In₂Ga₂AlAs₅ (space group R3m), neutral As on the Ga site (AsGa) (site 2 of 2), 40-atom cell by r2SCAN+D3(BJ)-ATM → calculated gap between the highest occupied and lowest unoccupied levels 0.000 eV
HfVO₄ (space group Pmn2₁) by AM05 → calculated gap between the highest occupied and lowest unoccupied levels 0.000 eV
GeBiSbSe₄ (space group R3m), neutral Se-site vacancy (VSe) (next to 3 Bi and 3 Ge), 28-atom cell by rev-vdW-DF2 → calculated gap between the highest occupied and lowest unoccupied levels 0.132 eV
Ba₂F₂BrCl (space group P4mm), neutral H at an interstitial site (Hᵢ), 24-atom cell by HSE06@PBE → calculated gap between the highest occupied and lowest unoccupied levels 2.954 eV, total magnetization of the cell 1 Bohr magnetons, maximum spin magnetic moment on a single atom 0.220 Bohr magnetons
diamond-cubic Ge (space group Fd-3m), neutral H interstitial, 32-atom cell by DFT (LDA) → calculated gap between the highest occupied and lowest unoccupied levels 0.000 eV
Tl₃NbS₂Se₂ (space group Fmm2), neutral S-site vacancy (VS), 32-atom cell by PBE0 → calculated gap between the highest occupied and lowest unoccupied levels 1.837 eV, total magnetization of the cell 2 Bohr magnetons, maximum spin magnetic moment on a single atom 1.355 Bohr magnetons
cubic BaSi₂ (space group P4₁32) by PW91 → calculated gap between the highest occupied and lowest unoccupied levels 0.035 eV
ε-InSe, P-for-Se substitution (PSe) (site 2 of 2), 1 in 16 by DFT (LDA) (remark: doubtful: the moment doesn't fit the electron count, so bands are partly filled on this k-mesh) → calculated gap between the highest occupied and lowest unoccupied levels 0.000 eV
MoSSe (space group P-6m2), P substituting for Se, 1 in 8 by HSE03 → calculated gap between the highest occupied and lowest unoccupied levels 0.000 eV
Al4P3As (space group R3m), S substituting for P (site 2 of 3), 1 in 12 by DFT (LDA) → calculated gap between the highest occupied and lowest unoccupied levels 0.000 eV
WZ InP, neutral P on the In site (PIn), 36-atom cell by DFT-PBEsol → calculated gap between the highest occupied and lowest unoccupied levels 0.000 eV
Li₄PbSe₂I₂ (space group P4/mmm), Sb-for-Se substitution (SbSe), 25% Sb by HSE06+D3(BJ) → calculated gap between the highest occupied and lowest unoccupied levels 0.993 eV, total magnetization of the cell 1 Bohr magnetons, maximum spin magnetic moment on a single atom 0.268 Bohr magnetons
Sb₂Se₂Te, Br-for-Te substitution (BrTe) in a sheet, 1 in 7 by hybrid DFT (HSE06) → calculated gap between the highest occupied and lowest unoccupied levels 0.000 eV
In₄N₃P (space group Pmm2), Hg-for-In substitution (HgIn) (next to 4 N), 25% Hg by DFT (LDA) → calculated gap between the highest occupied and lowest unoccupied levels 0.000 eV
AgP2 (space group P21/c), Se substituting for P (5-fold site), 1 in 16 by DFT-PBEsol → calculated gap between the highest occupied and lowest unoccupied levels 0.000 eV
Cu2ZnSnS4 (space group I-4), Cd substituting for Zn, 1 in 4 by DFT-PBEsol → calculated gap between the highest occupied and lowest unoccupied levels 0.080 eV, calculated largest gap near E_F 0.208 eV
W₂S₃Se (space group Pmm2), neutral W-site vacancy (VW) (site 4 of 4), 24-atom cell by DFT (LDA) → calculated gap between the highest occupied and lowest unoccupied levels 0.000 eV
ZnTe (space group P6₃mc), neutral Zn-site vacancy (VZn) (site 2 of 2), 32-atom cell by PBE0 → calculated gap between the highest occupied and lowest unoccupied levels 0.000 eV
Ge₁₅Si (space group P3m1) by PW91 → calculated gap between the highest occupied and lowest unoccupied levels 0.000 eV
In2PAs (space group R3m), neutral In vacancy (next to 1 As and 3 P), 28-atom cell by DFT-PBEsol (remark: doubtful: the moment doesn't fit the electron count, so bands are partly filled on this k-mesh) → calculated gap between the highest occupied and lowest unoccupied levels 0.000 eV
Cd₂AsI (space group R3m) by DFT-PBEsol → calculated gap between the highest occupied and lowest unoccupied levels 0.000 eV, calculated largest gap near E_F 0.548 eV
Lu4S5O (space group C2), As substituting for S (site 3 of 3), 20% As by PBE0 → calculated gap between the highest occupied and lowest unoccupied levels 1.601 eV, total magnetization of the cell 1 Bohr magnetons, maximum spin magnetic moment on a single atom 0.404 Bohr magnetons
CsHgSb (space group P6₃/mmc), Sn-for-Sb substitution (SnSb), 25% Sn by DFT (LDA) → calculated gap between the highest occupied and lowest unoccupied levels 0.000 eV
Ga₂In₃As₅ (space group Cm), neutral As-site vacancy (VAs) (site 4 of 5), 40-atom cell by HSE03 → calculated gap between the highest occupied and lowest unoccupied levels 0.000 eV